DFT results

Calculations on an O atom (neighbours In at 2.09 Å (which has 6 O), In at 2.10 Å (5 O), In at 2.11 Å (6 O)) in amorphous InGaZnO4 (cooled at 3 K/ps) (defect-free, quenched sample 8, 1 eV broadening, energy scale calibrated to ZnO's measured peak) with LAK with a full core hole on r2SCAN geometries (remark: such values missed their lab check; a learned potential made the glass) yield an onset of the O K-edge absorption (where the cross-section reaches 0.25 Mb) of 531.50 eV, a centroid of the O K-edge absorption (over 528 to 548 eV) of 538.20 eV, a peak energy of the O K-edge absorption (1st of 3 peaks) of 533.1 eV, a peak energy of the O K-edge absorption (2nd of 3 peaks) of 538.6 eV and a peak energy of the O K-edge absorption (3rd of 3 peaks) of 544.8 eV.
Calculations on the gas-phase oxidative addition of SiH<sub>2</sub>Cl<sub>2</sub> to the rhodium complex Rh(hfac)(CO), yielding RhH(SiHCl<sub>2</sub>)(hfac)(CO) (hfac: hexafluoroacetylacetonate) with ωB97X-D3(BJ) yield a Hirshfeld charge on the Rh in the product of 0.29 e.
With rev-vdW-DF2, we obtain for the band of the antisymmetric Ge-H stretch of GeH3 bonded to Ge (2 modes per cell) at the reacting site after the step Ge2H6(g) → Ge2H5* + H* (at the two atoms of one dimer (bare Ge and bare Ge)) on otherwise H-covered Si(001)-2×1 (2.4 nm² cell) (remark: not checked against measurements; the product may have lower forms) an infrared intensity (per cell, field normal to the surface) of 78 km/mol.
Calculations on a neutral Sb atom on N's site in H-covered AlN(0001)-2×2 with N adatoms (1.00 nm² supercell) with r2SCAN+rVV10 (remark: includes a rearrangement of the surface; its k-points omit Γ, so the gap may be too wide) yield a calculated gap of the thin slab with its surface states (with Sb in the fourth atomic layer) of 2.71 eV and a calculated gap of the thin slab with its surface states (with Sb in the sixth atomic layer) of 3.01 eV.
With optB86b-vdW on r2SCAN geometries, we obtain for dissolved Fe in TaN (P-62m) (rich limits set by the pure elements or spontaneous vacancies, ignoring other compounds) (remark: the same calculation in r2SCAN missed its lab check; may not be converged with the cell's size; this route is in doubt) an equilibrium activation energy of diffusion by Ta vacancies, from its most stable site (Ta-rich) of 6.58 eV and an equilibrium activation energy of diffusion by Ta vacancies, from its most stable site (N-rich) of 3.90 eV.
Calculations on N on O's site next to a vacancy of Sc in cubic Sc2O3 (Ia-3) (charge +4, C1 symmetry, local vibrational mode: the 3rd highest of 5 found about its light atoms, mostly of atoms other than the defect's N) with PBEsol at r2SCAN's lattice (remark: its lab check passed, but had no case like this) yield a harmonic wavenumber of 1058 cm-1.
With r2SCAN+rVV10 on rev-vdW-DF2 geometries, we obtain for an ordered monolayer of the carboxylic acid C12H24O3 (R-COOH → RCOO* + ½ H2, R = 11-hydroxyundecyl) on clean Pt(111) (remark: this kind of calculation missed its lab check) a packing density with the lowest energy per molecule (out of 3.75, 4.28 and 5) of 4.28 molecules/nm².
Calculations on H<sub>i</sub>-Ti<sub>Si</sub> in beta-Si<sub>3</sub>N<sub>4</sub> (P6<sub>3</sub>/m, #176) (μ<sub>tot</sub>(q = 0) = 1 μB, μ<sub>tot</sub>(q = -1) = 0 μB, q = 0 in a metastable atomic configuration) with HISS (remark: a lower electronic state was found; such values missed their lab check) yield a relaxation energy (charge 0, from the geometry of charge -1) of 2.45 eV and a relaxation energy (charge -1, from the geometry of charge 0) of 3.91 eV.
With ωB97M-V//ωB97X-D3(BJ), we obtain for the gas-phase exchange SiH(N(CH<sub>3</sub>)<sub>2</sub>)3 + BH<sub>3</sub> = SiH<sub>2</sub>(N(CH<sub>3</sub>)<sub>2</sub>)2 + BH<sub>2</sub>N(CH<sub>3</sub>)<sub>2</sub> (remark: not checked against measurements) an activation enthalpy at 298 K (from separated reactants, singlet path) of -39.4 kJ/mol.
With transition-state theory on r2SCAN+rVV10, we obtain for the ligand transfer F* + Ti(NMe2)4 → NMe2* + TiF(NMe2)3, which hands NMe2 to a top Hf atom (originally bonded to 6 F) on HfF<sub>4</sub>(100) slab (1.52 nm² surface cell) (remark: this method missed its lab check on barriers; a higher saddle may lie on the way; a lower path may exist; the products lie above the transition state) a log10 of the rate constant of crossing the barrier in s⁻¹ (from the adsorbed state, 150 °C) of 10.7, a log10 of the rate constant of crossing the barrier in s⁻¹ (from the adsorbed state, 250 °C) of 11.1 and a log10 of the rate constant of crossing the barrier in s⁻¹ (from the adsorbed state, 350 °C) of 11.4.
Calculations on a Zn atom (bonded to 5 O; to 4 O without the defect; 2.41 Å from the defect) at interstitial H (charge +1; as a hydroxyl; nearest metals Zn at 2.4 Å, Zn at 2.4 Å, Zn at 2.5 Å, In at 2.7 Å and Zn at 2.8 Å) in amorphous In-Ga-Zn oxide (In:Ga:Zn = 1:1:2) with LAK on r2SCAN geometries (remark: such values missed their lab check; a learned potential made the glass; includes a lasting rearrangement of the glass) yield a quadrupole coupling C_Q of ⁶⁷Zn of -9.1 MHz.
Calculations on polar orthorhombic (Pca21) Hf0.5Zr0.5O2 with Al on 6.25% of the cation sites and W on 3.12% of the cation sites (stress-free, one quasi-random Zr15Hf14Al2WO64 cell, lowest unconstrained path found for polarization reversal in 32 formula units) with PBEsol (remark: not checked against measurements; may be too low; the saddle is unconfirmed) yield a switching barrier of 19.3 meV per formula unit.